Calculations on cubic ordered ZnSe0.875S0.125 [F-43m] with the study of doping limits (r²SCAN, against HSE06's band edges) yield an upper limit of the Fermi level under n-type doping, measured down from the CBM of -0.12 eV, a Fermi-level limit for hole doping, measured upward from the top of the valence band of -0.45 eV and a minimum of the electron and hole doping limits of -0.45 eV.
With DFT-HSE06, we obtain for tetragonal CdZnGe2P4 [I-4] a calculated band gap of 1.86 eV.
Calculations on Pt3Bi2Se2 [I213] with DFT-r2SCAN yield an average volume per atom of 22.8 Å^3/atom.
Experimentally, FeTe (P4/nmm) has an ordered moment of 2 μB (for Fe, approximate value, slight excess Fe, neutron diffraction). With r²SCAN+rVV10, we obtain for orthorhombic FeTe [Cmme] a maximum atomic magnetic moment μ_max of 3.06 μ_B, a saturation magnetic polarisation Js of 0.00 T and an energy gain of the FM state over the most stable alternative spin configuration of -133 meV per magnetic atom.
With DFT-r2SCAN, we obtain for the (11-20) surface of Co4GaGe3 [R3] a γ_surf of 1.40 J m⁻².
With DFT-r2SCAN, we obtain for triclinic ScP3O9(1-11) surface [P-1] a γ_surf of 0.88 J m⁻².
Calculations on trigonal BaCu2SnS4 [P3121] with DFT-r2SCAN yield a shear modulus of elasticity of 28 GPa and a Young's modulus (Y) of 72 GPa.
With r²SCAN+rVV10, we obtain for cubic Y12Ni6In [Im-3] (remark: the magnetic order is undecided) a magnetic moment per atom of 0.10 Bohr magnetons per atom.
Calculations on monoclinic Ba2TaN3(010) surface [C2/c] with DFT-r2SCAN yield a γ_surf of 0.53 J m⁻².
With DFT-r2SCAN, we obtain for rhombohedral GdBiSe3 [R3m] a shear modulus of elasticity of 15 GPa and a Young's modulus (Y) of 36 GPa.
Calculations on cubic GdMgCu4 [F-43m] with DFT-r2SCAN yield a calculated band gap of 0.00 eV.
Calculations on orthorhombic LaNi4Ge [Cmmm] with DFT-r2SCAN yield a K0 of 143 GPa.
With DFT-r2SCAN, we obtain for hexagonal YPd2Al [P63/mmc] a magnetic moment per atom of 0.00 Bohr magnetons per atom.
Calculations on tetragonal Zr4CuGe [P4/mcc] with DFT-r2SCAN yield a mass per unit volume of 7.05 g/cm^3, a ΔE vs. competing phases of 42 meV per atom, an E_coh per atom of 5.51 eV atom⁻¹ and an electronic density of states at the Fermi level N(EF) of 1.09 per eV per atom.
With RPBE, we obtain for Sr4MoO6 [R-3c] (compare: mixture) a V0 (RPBE) of 15.98 Å^3/atom, a formation energy computed using the RPBE functional of -2.332 eV atom⁻¹ and a highest RPBE on-site magnetic moment of 0.98 μ_B.
Calculations on Ni in an interstitial position in orthorhombic ordered Sn0.75Ge0.25O2 [Immm] with the study of a defect (r²SCAN, against HSE06's band edges) yield a defect formation energy at mid-gap under the most favorable growth conditions of -0.17 eV and an interstitial formation energy at mid-gap (elemental reference) of -0.28 eV.
Calculations on GeSiS3 [P21/c] with r²SCAN+D4 yield a K0 of 19 GPa.
With DFT-r2SCAN, we obtain for monoclinic Hf2GaSi(012) surface [P21/m] a work function of 4.40 eV.
Calculations on monoclinic SnGe2O6 [C2] with DFT-r2SCAN yield an average volume per atom of 14.7 Å^3/atom.
Calculations on tetragonal AgIn2AsTe2 [I-4m2] with QSGW yield a smallest direct gap from quasiparticle self-consistent GW of 0.74 eV.
With DFT-r2SCAN, we obtain for cubic Hf8N7 [Fm-3m] (nonmagnetic calculation) a ΔHf of -1.77 eV atom⁻¹.
Calculations on hexagonal C6O3N6 [P63/m] with r²SCAN+rVV10 for the defects, against the other code's G0W0 band edges yield an n-type doping limit below the G0W0 CBM of 2.58 eV.
Calculations on defect chalcopyrite ZnAl2Te4 with DFT-HSE06 yield a magnetic moment per atom of 0.00 Bohr magnetons per atom.
With RPBE, we obtain for tetragonal SrZr3N4(100) surface [I4/mmm] a DFT-RPBE adsorption energy E_ads of C of 2.97 eV.
Calculations on tetragonal ordered MgTe0.5Se0.5 [I-42d] with r²SCAN+rVV10 yield a shear modulus of elasticity of 15 GPa and a Young's modulus (Y) of 41 GPa.
Calculations on tetragonal Mo2FeB2 [P4/mbm] with DFT-r2SCAN yield a shear modulus of elasticity of 187 GPa and a Young's modulus (Y) of 461 GPa.
Calculations on RbGeS2 [Pnma] with DFT-r2SCAN yield a mass per unit volume of 3.16 g/cm^3, a ΔE vs. competing phases of 2 meV per atom and an E_coh per atom of 3.57 eV atom⁻¹.
Calculations on LiRhGa2 [Fm-3m] with r²SCAN+rVV10 yield a shear modulus of elasticity of 43 GPa and a Young's modulus (Y) of 117 GPa.
With DFT-r2SCAN, we obtain for rhombohedral Li4Sn3S8 [R-3m] a calculated band gap of 1.29 eV.
Calculations on rhombohedral InAsO3 [R3m] with r²SCAN, without spin-orbit coupling, averaged at 300 K, over all directions yield a ⟨mh*⟩ of 2.71 m_0.
Calculations on a neutral Ge vacancy in HfGeSe3 [Pnma] (Ge-rich) with r²SCAN+rVV10 yield an energy of formation of 1.69 eV.
With DFT-r2SCAN, we obtain for interstitial He in Ti5VC4 [C2/m] (remark: in a cell of 20 atoms) a binding energy for single-He insertion of -2.47 eV and a relaxation volume Ω_rel of an interstitial helium atom of 5.3 Å3.